Simulation summary

InP(110)-supported Zn_5 cluster (bare support), best structure from the search, no reaction with the substrate
functional: GGA-PBEsol
remark: the same calculation in r2SCAN+rVV10 missed its lab check; the intact adatom is only metastable; the flat form isn't level
binding energy per atom relative to isolated adatoms (positive = bound): 0.06 eV
binding energy of one atom to the rest of the adsorbed cluster, relative to an isolated adatom (positive if bound): 0.23 eV

Sb_6 on H-terminated Si(100)-(2×1), one H per dimer atom, best structure from the search, no reaction with the substrate
functional: HSE06+D3(BJ)//r2SCAN+rVV10
remark: the same calculation in r2SCAN+rVV10 missed its lab check; rests on an intact structure that is metastable against reacting with the surface
binding energy per atom relative to isolated adatoms (positive = bound): 2.06 eV
average energy per atom needed to remove all atoms of the cluster from the surface to vacuum as free atoms: 2.51 eV
dissociation energy into adsorbed 4-atom and 2-atom clusters: 1.85 eV

6-atom Ni cluster on hydroxylated monoclinic HfO<sub>2</sub>(-111), with 2.3 terminal OH and 2.3 bridging OH per nm², best structure from the search, no reaction with the substrate
functional: r2SCAN+rVV10
remark: this method missed its lab check
binding energy per atom relative to isolated adatoms (positive = bound): 0.50 eV
binding energy of one atom to the rest of the adsorbed cluster, relative to an isolated adatom (positive if bound): 0.96 eV
excess energy per atom relative to the bulk metal: 1.59 eV
average energy per atom needed to remove all atoms of the cluster from the surface to vacuum as free atoms: 3.25 eV
dissociation energy into adsorbed 4-atom and 2-atom clusters: 1.51 eV

supported Nb_6 cluster on θ-TaN(0001) terminated by a complete NH layer at the next N positions, best structure from the search, no reaction with the substrate
functional: RPBE
remark: the same calculation in r2SCAN+rVV10 missed its lab check; a larger cell may hold a lower, longer shape; rests on an intact structure that is metastable against reacting with the surface; a cluster came too near its periodic image; an idealized termination
binding energy per atom relative to isolated adatoms (positive = bound): 0.11 eV
excess energy per atom relative to the bulk metal: 1.87 eV
average energy per atom needed to remove all atoms of the cluster from the surface to vacuum as free atoms: 4.52 eV
dissociation energy into adsorbed 4-atom and 2-atom clusters: 1.05 eV
dissociation energy into adsorbed 3-atom and 3-atom clusters: 2.63 eV